[PBEsol on r2SCAN geometries] cubic Mo₃Si (trimolybdenum silicide) [Pm-3n, no. 223], zirconium at the silicon position (ZrSi), rich limits set by the pure elements or spontaneous vacancies, ignoring other compounds (remark: not checked against measurements): solution energy (Mo-rich, Zr from bulk Zr) = 1.30 eV, solution energy (Si-rich, Zr from bulk Zr) = 2.78 eV
[RPBE on r2SCAN geometries] TaB2 [P6/mmm], interstitial Zn (remark: not checked against measurements; it pushes an atom of B off its site): solution energy (against bulk Zn) = 7.30 eV
[r²SCAN] TiTaN2 [I41/amd], Mn on Ta's site, an ordered alloy (remark: not checked against measurements): solution energy (against bulk Mn and bulk Ta) = 0.56 eV
[optB86b-vdW on r2SCAN geometries] cubic PtAl₂ (platinum dialuminide) [Fm-3m, no. 225], molybdenum at the aluminum position (MoAl) (remark: not checked against measurements): solution energy (against bulk Mo and bulk Al) = 2.41 eV
[PBEsol on r2SCAN geometries] single interstitial B atom in a-Ni₆₀Nb₄₀, relaxed from the largest voids, mean over sites (remark: not checked against measurements; a learned potential made the glass): solution energy (against bulk B) = -0.95 eV, solution energy at the easiest hop's saddle (against bulk B) = 0.06 eV
[PBEsol on rescaled r2SCAN geometries] hexagonal Ti₂AlN [P6₃/mmc, no. 194], interstitial fluorine atom (Fᵢ), most stable site, F next to 3 Al and 2 Ti, F taken from F2 gas (remark: not checked against measurements): solution energy (without zero-point energy) = -2.42 eV, solution energy (with zero-point energy from r2SCAN) = -2.40 eV
[DD-PBE0 on r2SCAN geometries] an extra Mn atom in organosilicate glass (SiCOH) with two methyl groups to three Si, charge +1, Fermi level at mid-gap, mean over cells' lowest sites (remark: not checked against measurements; the glass is a bond-switching model; this method may prefer other sites): solution energy (against a free Mn atom) = -0.94 eV
[RPBE on r2SCAN geometries] cubic ScAl [Pm-3m, no. 221], potassium at the aluminum position (KAl) (remark: not checked against measurements): solution energy (against bulk K and bulk Al) = 4.36 eV
[PBEsol on r2SCAN geometries] cubic WN (tungsten mononitride) [Pm-3m, no. 221], indium at the nitrogen position (InN) (remark: not checked against measurements): solution energy (against bulk In and N2) = 5.60 eV
[r2SCAN on r2SCAN+rVV10 geometries] GeS₂ in non-crystalline form, one Xe atom, at one cell's lowest site, centred 3.34 Å from the nearest atom of the undisturbed glass, closest contact Xe to S 3.51 Å (remark: not checked against measurements; a learned potential made the glass): solution energy (from the free gas, negative if bound) = 0.19 eV
[PBEsol on r2SCAN geometries] hexagonal TiB₂ (titanium diboride) [P6/mmm, no. 191], bismuth at the boron position (BiB), rich limits set by the pure elements or spontaneous vacancies, ignoring other compounds (remark: not checked against measurements; may not be converged with the cell's size): solution energy (Ti-rich, Bi from bulk Bi) = 10.27 eV, solution energy (B-rich, Bi from bulk Bi) = 11.97 eV
[optB86b-vdW on r2SCAN geometries] Nb2N [P-31m], Ta on Nb's site (remark: not checked against measurements): solution energy (against bulk Ta and bulk Nb) = 0.01 eV
[PBEsol on r2SCAN geometries] cubic HfC (hafnium carbide) [Fm-3m, no. 225], tungsten at the hafnium position (WHf) (remark: not checked against measurements): solution energy (against bulk W and bulk Hf) = 1.74 eV
[PBEsol on r2SCAN geometries] single interstitial Au atom in a-Zr₄₁Si₁₁N₄₈, relaxed from the largest voids, mean over sites (remark: not checked against measurements; a learned potential made the glass): solution energy (against bulk Au) = 0.31 eV
[optB86b-vdW on r2SCAN geometries] ZrB2 [P6/mmm], interstitial Au (remark: not checked against measurements; may not be converged with the cell's size; it pushes an atom of B off its site): solution energy (against bulk Au) = 8.83 eV
[PBEsol on r2SCAN geometries] interstitial Y in a-C:H (36 at.% H), charge +2, Fermi level at mid-gap, mean over cells' lowest sites (remark: not checked against measurements; the glass is a bond-switching model; charge or spin leaves the guest in some cells; the glass settled further in some cells): solution energy (against bulk Y) = 1.57 eV, solution energy (against a free Y atom) = -3.05 eV
[r2SCAN+rVV10] SnO₂ in non-crystalline form, one Kr atom, at one cell's lowest site, centred 2 Å from the nearest atom of the undisturbed glass, closest contact Kr to O 2.74 Å (remark: not checked against measurements; a learned potential made the glass; bonds of the glass change): solution energy (from the free gas, negative if bound) = 2.33 eV, zero-point correction to the solution energy = 0.02 eV
[PBEsol on r2SCAN geometries] orthorhombic TiSi₂ (titanium disilicide) [Cmcm, no. 63], cobalt at the silicon position (CoSi), the lowest of the inequivalent sites, rich limits set by the pure elements or spontaneous vacancies, ignoring other compounds (remark: not checked against measurements): solution energy (Ti-rich, Co from bulk Co) = -1.13 eV, solution energy (Si-rich, Co from bulk Co) = -0.13 eV
[PBE0-D3(BJ) on r2SCAN+rVV10 geometries] Y₂Si₂O₇ in non-crystalline form, one H2O molecule, at one cell's lowest site, centred 2.55 Å from the nearest atom of the undisturbed glass, closest contact H to O 1.66 Å (remark: not checked against measurements; a learned potential made the glass; for the intact gas, which may also react with the glass): solution energy (from the free gas, negative if bound) = -1.12 eV
[r²SCAN] orthorhombic Ni₂Si (dinickel silicide) [Pnma, no. 62], copper at the nickel position (CuNi), the lowest of the inequivalent sites, rich limits set by the pure elements or spontaneous vacancies, ignoring other compounds (remark: not checked against measurements): solution energy (Ni-rich, Cu from bulk Cu) = 0.76 eV, solution energy (Si-rich, Cu from bulk Cu) = -0.03 eV
[PBEsol on r2SCAN geometries] tetragonal Ru₂Al₃ [I4/mmm, no. 139], beryllium at the aluminum position (BeAl), the lowest of the inequivalent sites, rich limits set by the pure elements or spontaneous vacancies, ignoring other compounds (remark: not checked against measurements): solution energy (Ru-rich, Be from bulk Be) = -0.27 eV, solution energy (Al-rich, Be from bulk Be) = 0.85 eV
[PBEsol on r2SCAN geometries] trigonal Ta₂N (ditantalum nitride) [P-31m, no. 162], zinc at the nitrogen position (ZnN), the lowest of the inequivalent sites, rich limits set by the pure elements or spontaneous vacancies, ignoring other compounds (remark: not checked against measurements): solution energy (Ta-rich, Zn from bulk Zn) = 3.78 eV, solution energy (N-rich, Zn from bulk Zn) = 6.95 eV
[r²SCAN] an extra Sb atom in amorphous SiBCN with 8% H, charge -1, Fermi level at mid-gap, mean over cells' lowest sites (remark: not checked against measurements; the glass is a bond-switching model; the guest binds to a flaw of the glass in some cells; the glass settled further in some cells; charge or spin leaves the guest in some cells; an electronic state is unsure): solution energy (against bulk Sb) = 1.46 eV, solution energy (against a free Sb atom) = -1.08 eV
[optB86b-vdW on r2SCAN geometries] hexagonal MoP (molybdenum phosphide) [P-6m2, no. 187], interstitial indium atom (Inᵢ) (remark: not checked against measurements; it pushes an atom of P off its site): solution energy (against bulk In) = 7.64 eV
[r²SCAN] cubic NiSi₂ (nickel disilicide) [Fm-3m, no. 225], interstitial lithium atom (Liᵢ) (remark: not checked against measurements): solution energy (against bulk Li) = 0.74 eV
[PBEsol on rescaled r2SCAN geometries] ZrN [Fm-3m], B trapped at a vacancy of Zr, B next to 3 N, including the vacancy's formation, B taken from α-rhombohedral B, removed Zr referred to the pure element (remark: not checked against measurements): solution energy (without zero-point energy) = 4.90 eV
[r2SCAN+rVV10] TiSi₂O₆ in non-crystalline form, one Kr atom, at one cell's lowest site, centred 3.05 Å from the nearest atom of the undisturbed glass, closest contact Kr to O 3.16 Å (remark: not checked against measurements; a learned potential made the glass): solution energy (from the free gas, negative if bound) = -0.28 eV, zero-point correction to the solution energy = 0.01 eV
[optB86b-vdW on r2SCAN geometries] hexagonal MoC (molybdenum monocarbide) [P-6m2, no. 187], gallium at the molybdenum position (GaMo), rich limits set by the pure elements or spontaneous vacancies, ignoring other compounds (remark: not checked against measurements): solution energy (Mo-rich, Ga from bulk Ga) = 4.22 eV, solution energy (C-rich, Ga from bulk Ga) = 3.77 eV
[r²SCAN] trigonal V₂N (divanadium nitride) [P-31m, no. 162], interstitial rhodium atom (Rhᵢ) (remark: not checked against measurements): solution energy (against bulk Rh) = 4.41 eV